Q: What does r2SCAN+rVV10 give for a Pca2_1 ZrO2 (101) slab in vacuum (8 cation layers) (polar axis: c, surface substitution: O by NH, 1 per face, cell area: 37 Å²) (remark: not checked against measurements; includes the effect of the field from its faces' net charge; it may have no barrier to the lower form; only metastable)?
A: The energy above the lowest structure found for this film is 42 meV per cation.